Calculated properties

When wurtzite ZnO with Na on 4.17% of the cation sites and compensating vacancies on 2.08% of the O sites (stress-free, one quasi-random Zn46Na2O47 cell, uniform polarization reversal through the layered hexagonal structure) is calculated with PBEsol (remark: the same calculation in r2SCAN+rVV10 missed its lab check; real films switch at far lower fields), the intrinsic coercive field from the path's steepest slope (forward) is 17.4 MV/cm and the intrinsic coercive field from the path's steepest slope (backward) is 18.3 MV/cm.
When the gas-phase dissociative ionization e⁻ + Pt(CO)2(NCMe) → Pt(CO)2 + MeCN⁺ + 2 e⁻ (NCMe: acetonitrile) is calculated with CCSD(T)//ωB97X-D3(BJ) (remark: not checked against measurements), the thermochemical threshold energy at 0 K is 12.47 eV.
We ran ωB97M-V/SMD//B3LYP-D4 with 12 explicit outer waters and a learned potential's vibrations on the aqueous conversion of [Fe(C2H7NO)(OH)(H2O)2]⁺ (trigonal bipyramidal, quintet, ligand bound by 1 alcohol OH and 1 amine N, protonated at coordinated alcohol O) to [Fe(C2H7NO)(OH)(H2O)4]⁺ (octahedral, quintet, ligand bound by 1 amine N, protonated at alcohol O) (balanced by liquid water; ligand, in any protonation state: ethanolamine) (remark: not checked against measurements; unsure by about 10 kJ/mol) and found that its standard Gibbs energy change at 25 °C is 13.0 kJ/mol.
We ran DD-r2SCAN on Mg on Hf's site next to a vacancy of O in monoclinic HfO2 (P21/c) (on the O site with 3 Hf neighbours at a mean 2.08 Å, net spin 0 μB at charge +2 and 1 μB at charge +1) (remark: one charge is never the lowest (negative U); one vibration describes it poorly; such values missed their lab check) and found that its effective phonon energy (charge +2, along the +2/+1 configuration coordinate) is 75 meV, its Huang Rhys factor (charge +1, from the geometry of charge +2) is 130 and its effective phonon energy (charge +1, along the +2/+1 configuration coordinate) is 31 meV.
When H adatom on mixed-terminated (Ru/Si) CsCl-type RuSi(110) in the presence of 3.1 adsorbed Cl per nm² (surface cell area 0.97 nm²) is calculated with optB88-vdW//rev-vdW-DF2 (remark: the same calculation in rev-vdW-DF2 missed its lab check on clean surfaces), the formation energy (against H2(g)) is -0.22 eV and the change in adsorption energy from the clean surface (positive if weaker) is -0.03 eV.
We ran rev-vdW-DF2 on the elementary step BH₃(ad) → BH₂(ad) + H(ad) on acac-modified Ir(111) (ligand density 1.9 nm⁻²) (1.61 nm² cell, acac: acetylacetonate) (remark: this method missed its lab check on clean surfaces' barriers; any barrier to entering the layer is left out; the saddle is mainly another motion than the bond's breaking; further bonds break past the saddle) and found that its energy of the transition state relative to the gas-phase reactant is -2.62 eV.
We ran r2SCAN molecular dynamics on the recoil ejection of Al from the surface of initially clean Al(100) surface with F at a coverage of 0.8 × 10¹⁴ cm⁻² (Al launched straight out along the surface normal, 8×Al-Al + 1×Al-F bonds, 1.16 Å under the highest atom, A = 1.27 nm², T = 0 K) (remark: this method missed its lab check on differences between elements' cohesive energies; it probably has to squeeze past another atom) and found that its threshold recoil energy is 4.89 eV and its ratio of the threshold recoil energy to the frozen-atom removal energy is 1.09.
We ran r2SCAN on a Ga atom (bonded to 5 O; 3.79 Å from the defect) at an O vacancy (charge 0; the missing O was bonded to 3 In and 1 Ga; nearest metals Ga at 1.6 Å, In at 1.8 Å, In at 2.6 Å, In at 2.7 Å and Ga at 3.2 Å) in amorphous phase of In-Ga-Zn-O with 1:4:1 cation stoichiometry (remark: such values missed their lab check; a learned potential made the glass) and found that its quadrupole coupling C_Q of ⁷¹Ga is -12.3 MHz and its field-gradient asymmetry η is 0.75.
When a free-standing (0001) La₂O₃ slab (hexagonal, P-3m1) comprising 6 cation layers ((hkl) relative to a 3.9 Å × 3.9 Å × 6.1 Å cell, 2 × 2 in-plane supercell, adsorbate-free, 2 Sr on La sites with 1 V_O per 53 Å² cell, dopants in the slab's central layers) is calculated with r2SCAN+rVV10 (remark: not checked against measurements), the mean effective coordination number of Sr is 5.4, the mean bond length of Sr is 2.516 Å, the mean Bader charge of Sr is 1.55 e, the shortest distance from Sr to Sr is 3.84 Å, the shortest distance from Sr to O vacancy is 2.42 Å and the mean change in the bond vectors far from the dopants is 0.08 Å.
When tetragonal (P4mm) PbTiO₃(001) sandwiched between short-circuited Pt(001) electrodes (17 cation planes, TiO₂-terminated, fcc Pt strained to the film, abrupt single-domain model, Al in place of all the outermost cations at the top interface, polarized toward the top interface) is calculated with PBEsol on r2SCAN+rVV10 geometries (remark: not checked against measurements; carriers spilled into the film in r2SCAN+rVV10, so barriers and fields reflect a pinned band edge, not the interface), the shift of the top interface's electron barrier from the stoichiometric interface's is -0.31 eV.
We ran r2SCAN on V segregated at the Σ7 (21-30)[0001] symmetric tilt grain boundary in hcp Ru (ground-state solute position, one solute per 0.61 nm² of boundary) and found that its shortest V-Ru distance from the solute is 2.32 Å, its Bader charge of the V solute is 1.15 e, its Hirshfeld magnetic moment of the V solute is 0.00 μB and its Voronoi volume of the V solute is 13.1 Å³.
We ran r2SCAN+rVV10 on the etch step *ZnF + HCl(g) → *ZnF-Cl + H (on 1 F), where Cl is shared with Zn (HCl splitting its H-Cl bond) on wurtzite-structure ZnO(0001) fluorinated with 5.6 bridging F/nm² (Zn site with starting neighbours O 1.93 Å, O 1.93 Å, O 1.94 Å, F 2.07 Å, cell area 1.08 nm²) (remark: not checked against measurements; no saddle was found; the polar slab has an unscreened field) and found that its activation barrier (from the start of the path) is 0.00 eV.